Computed values

ordered Ga₀.₂Al₀.₈P₀.₂Sb₀.₈ (Imm2, #44), (100) slab, 6.4 Å film / HISS / electron affinity: 4.79 eV
lithium tantalum oxide LiTaO₂ (P6₃/mmc, #194), (11-20) slab, 5.8 Å film / r²SCAN / electron affinity: 2.99 eV
YbAl2Ge2 (P-3m1), (0001) surface, 20.2 Å film / MGGAC (remark: 4f levels left out) / electron affinity: 4.38 eV
ordered Cd₀.₄Zn₀.₆S₀.₈Se₀.₂ (Imm2, #44), (100) slab, 5.9 Å film / r²SCAN / electron affinity: 3.76 eV
ordered In₀.₆Al₀.₄P (C2, #5), (100) slab, 9.0 Å film / HSE06 / electron affinity: 4.33 eV
aluminum oxychloride (Pca2₁, #29), 2D form, 2 layers / HSE06+D3 / electron affinity: 3.32 eV
Li2TlMnBr6 (P-1), (100) surface, 10.4 Å film / LDA (remark: doubtful: the cells may differ in a second way, such as a distortion that only some of them made, so their differences needn't come from the stated change) / electron affinity: 5.96 eV
CdInPSe, (11-20) film, about 8 Å thick (on the ordered crystal's own axes) / optB86b-vdW / electron affinity: 4.30 eV